Calculated properties

## Rb2CaMgF6 (rubidium calcium magnesium fluoride) (space group Fm-3m), P = 1.5 GPa
r²SCAN results
mean atomic volume: 14.9 Å³/atom

## O1 P1 Y1 Zn1 (space group R-3m)
PBEsol+U results
calculated minimum direct band gap: 1.408 eV

## CdZnTe2 (space group R3m), +6.75% shear strain between [1-100] and [0001]
HSE results
calculated energy gap: 1.56 eV

## Al2B3N5 (space group R3m)
GGA-PBEsol results
mean atomic volume: 7.7 Å³/atom

## As3 Ga1 In3 P1 (space group Cm)
r²SCANh results
calculated energy gap: 0.74 eV

## Ge2 P4 Ru1 Sn2 (space group P1)
LAK results
remark: doubtful: it includes the strain energy of another functional's geometry
enthalpy of formation: -0.11 eV per atom

## Ga1 H1 K1 P1 (space group P3m1)
GGA-PBEsol results
isotropic shear modulus μ (Hill approximation): 26.41 GPa
E_Hill: 64.66 GPa
C11: 106.7 GPa
C12: 28.72 GPa
C13: 19.80 GPa

## intermetallic AgPtNiZn (space group I-4m2), lattice parameters set to MgPtNiZn values
HSE results
density of states within about 0.2 eV of the Fermi energy: 0.246 states/eV per atom
spin polarisation of the electronic states near the Fermi level: -8.04 %
maximum atom-resolved spin moment: 0.934 μ_B

## B1 Ga2 In1 Sb4 (space group Pm)
r²SCAN+D4 results
calculated energy gap: 0.00 eV

## ZrTaIrSi2 (zirconium tantalum iridium silicide) (space group F222)
GGA-PBEsol results
density of states within about 0.4 eV of the Fermi energy: 0.852 states/eV per atom
highest Γ-point phonon frequency of the simulation cell: 545.7 cm-1

## Cu2ZrSe3 (copper zirconium selenide) (space group C2/m)
GGA-PBEsol results
Debye characteristic temperature from elastic data: 238.8 K

## As2 Sb1 Zn1 (space group Cm)
LDA results
density of states within about 0.2 eV of the Fermi energy: 0.377 states/eV per atom
ħω_p (directional average): 5.790 eV
bulk resistivity × MFP, directional mean: 13.40 10⁻¹⁶ Ω m²